Compound & System & Method & Remark & Binding energy (positive if bound) relative to interstitial F 6.3 Å into the amorphous InGaZnO4 (Fermi level at the VBM of amorphous InGaZnO4) [eV] \\
\hline
tin on the gallium site with added fluorine near the interface of a-Al$_{2}$O$_{3}$ on a-InGaZnO$_{4}$ & 0.6 Å from interface 1 on the amorphous InGaZnO$_{4}$ side & HSE06 & one site in one model; includes a wider rearrangement of the stack; not checked against measurements & 1.25 \\